Computed values

With HSE12s, we obtain for SrTiP2O8 (space group C2/m) a calculated lowest direct band-gap energy E_dir of 4.870 eV.
Calculations on In2Te5 (space group No. 87) (under biaxial strain of -1.5% in the (001) plane) with GGA-PBEsol yield a calculated lowest direct band-gap energy E_dir of 0.726 eV.
With HSE, we obtain for BaTiF6 (space group No. 166) a calculated lowest direct band-gap energy E_dir of 6.841 eV.
With HSEsol, we obtain for CsK2P (space group No. 225) (lattice parameters set to RbK2P values) a calculated lowest direct band-gap energy E_dir of 2.106 eV.
With r²SCAN, we obtain for CaTiF6 (space group No. 12) a calculated lowest direct band-gap energy E_dir of 5.390 eV.
Calculations on monoclinic BaBiO3 (space group No. 12) with HSE yield a calculated lowest direct band-gap energy E_dir of 2.031 eV.
With HSE, we obtain for CaY2S3O (space group No. 8) a calculated lowest direct band-gap energy E_dir of 3.589 eV, a mh* (harmonic average over directions) of 0.979 m_0, an isotropic shear modulus μ (Hill approximation) of 38.24 GPa, a Young's modulus (Voigt–Reuss–Hill average) of 95.12 GPa, a Hill-averaged Poisson ratio of 0.244 and a polycrystalline longitudinal sound velocity of 5.739 km s⁻¹.
With evGW0@r2SCAN, we obtain for LiLa2CuO2S2 (space group P-4m2) (-1.6% biaxial strain in the (100) plane) a calculated lowest direct band-gap energy E_dir of 3.685 eV.
Calculations on AuLiCuPSe4 (space group No. 82) with HSE yield a calculated lowest direct band-gap energy E_dir of 1.474 eV.
Calculations on ZnH4O2Br2 (space group No. 12) with DSH yield a calculated lowest direct band-gap energy E_dir of 6.592 eV.
With DD-RSH-CAM, we obtain for Ti2Ge3C5 (space group R3m) (on the lattice of Ti2Si3C5) a calculated lowest direct band-gap energy E_dir of 2.339 eV.
Calculations on Sc2Ti4O11 (space group C2/m) with GGA-PBEsol yield a calculated lowest direct band-gap energy E_dir of 2.703 eV.
Calculations on HfTiN2O (space group I4mm) (+1.6% biaxial strain in the (110) plane) with HSE yield a calculated lowest direct band-gap energy E_dir of 2.411 eV.
With HSE, we obtain for ordered Mg0.2Cd0.8S (space group No. 82) a calculated lowest direct band-gap energy E_dir of 2.570 eV and a mh* (harmonic average over directions) of 0.451 m_0.
With Hartree-Fock, we obtain for SrCaPb2O6 (space group No. 26) (lattice parameters set to SrCaTi2O6 values) a calculated lowest direct band-gap energy E_dir of 10.49 eV.
With HSE, we obtain for ordered Sc0.5In0.5N (space group No. 59) (-2% [001] uniaxial strain) a calculated lowest direct band-gap energy E_dir of 3.343 eV.